First-principles data

Cu₄AuRh (Pmmm), +1.5% equibiaxial strain in (001); DFT-r2SCAN; longest distance from Au to its first shell of neighbours 2.804 Å; strain normal to the (001) plane -1.991 %